First-principles data

ilmenite-type ZnGeO3 (R-3) was studied in HSE06@PBE, where its calculated bandgap energy equals 3.85 eV.
Within r²SCAN+rVV10, ReWSe₂Te₂ (P6̄m2, No. 187) is found to have a calculated bandgap energy of 0.00 eV.